Sr6Al4As5P3 (P1); r²SCAN; average high-frequency dielectric constant: 7.706; zero-frequency electronic refractive index (directional average): 2.776
monoclinic WO3 (P21/c); r²SCAN; minimum first-shell distance around W: 1.774 angstrom; first-shell W bond distance (max.): 2.103 angstrom
Al8P7As (F-43m); PBEsol; bulk elastic modulus: 85 GPa
ZnAgAl2 (P4/mmm); HSE06 (remark: doubtful); mean carrier speed at the Fermi energy: 11.59 10⁵ m/s